Calculated properties

O vacancy in a-In2O3, realization no. 6 of the 180-atom cell; HSE06 + transition-state theory with r2SCAN prefactors (remark: a learned potential made the glass; not checked against measurements; the highest saddle's energy is only estimated; corrected for the glass's own relaxation); activation energy E_a for diffusion of the defect with charge +2 between 100 and 400 °C 1.08 eV; log D_0 (base 10, D_0 in cm²/s) from the Arrhenius relation D = D_0 exp(-E_a/kT), q = +2, 100 to 400 °C -1.3
interstitial H in amorphous In-Ga-Zn oxide (In:Ga:Zn = 1:3:6), 154-atom sample no. 3; HSE06 + transition-state theory with r2SCAN prefactors (remark: a learned potential made the glass; the activation energy is too high, to judge by measurements); activation energy E_a for diffusion of the defect with charge +1 between 100 and 400 °C 1.12 eV; log D_0 (base 10, D_0 in cm²/s) from the Arrhenius relation D = D_0 exp(-E_a/kT), q = +1, 100 to 400 °C -2.1
oxygen vacancy in amorphous In–Zn–O (In:Zn = 1:1), realization no. 5 of the 162-atom cell; DD-PBE0 + transition-state theory with r2SCAN prefactors (remark: a learned potential made the glass; not checked against measurements; corrected for the glass's own relaxation); activation energy E_a for diffusion of the defect with charge +2 between 100 and 400 °C 1.15 eV; log D_0 (base 10, D_0 in cm²/s) from the Arrhenius relation D = D_0 exp(-E_a/kT), q = +2, 100 to 400 °C -2.7
hydrogen interstitial defect in amorphous In-Ga-Zn oxide of metal composition In:Ga:Zn = 1:2:1, realization no. 3 of the 171-atom cell; r2SCAN + transition-state theory (remark: a learned potential made the glass; the activation energy is too high, to judge by measurements); activation energy E_a for diffusion of the defect with charge +1 between 100 and 400 °C 1.27 eV; log D_0 (base 10, D_0 in cm²/s) from the Arrhenius relation D = D_0 exp(-E_a/kT), q = +1, 100 to 400 °C -1.1
H interstitial in amorphous In-Zn-O (In:Zn = 5:1), realization no. 2 of the 174-atom cell; HSE06 (relaxed in HSE06) + transition-state theory with r2SCAN prefactors (remark: a learned potential made the glass; the activation energy is too high, to judge by measurements); activation energy E_a for diffusion of the defect with charge +1 between 100 and 400 °C 1.05 eV; log D_0 (base 10, D_0 in cm²/s) from the Arrhenius relation D = D_0 exp(-E_a/kT), q = +1, 100 to 400 °C -1.4
an O vacancy in amorphous InGaZnO4 of low density (5.53 g/cm³), 168-atom sample no. 3; DD-PBE0 + transition-state theory with r2SCAN prefactors (remark: a learned potential made the glass; not checked against measurements; corrected for the glass's own relaxation); activation energy E_a for diffusion of the defect with charge +2 between 100 and 400 °C 1.23 eV; log D_0 (base 10, D_0 in cm²/s) from the Arrhenius relation D = D_0 exp(-E_a/kT), q = +2, 100 to 400 °C -2.0
hydrogen interstitial defect in amorphous In-Ga-Zn oxide of metal composition In:Ga:Zn = 1:4:1, realization no. 2 of the 174-atom cell; HSE06 + transition-state theory with r2SCAN prefactors (remark: a learned potential made the glass; the activation energy is too high, to judge by measurements); activation energy E_a for diffusion of the defect with charge +1 between 100 and 400 °C 1.33 eV; log D_0 (base 10, D_0 in cm²/s) from the Arrhenius relation D = D_0 exp(-E_a/kT), q = +1, 100 to 400 °C -1.8
hydrogen interstitial defect in amorphous In-Ga-Zn oxide of metal composition In:Ga:Zn = 4:2:3, realization no. 3 of the 168-atom cell; HSE06 (relaxed in HSE06) + transition-state theory with r2SCAN prefactors (remark: a learned potential made the glass; the activation energy is too high, to judge by measurements; corrected for the glass's own relaxation); activation energy E_a for diffusion of the defect with charge +1 between 100 and 400 °C 1.31 eV; log D_0 (base 10, D_0 in cm²/s) from the Arrhenius relation D = D_0 exp(-E_a/kT), q = +1, 100 to 400 °C -0.8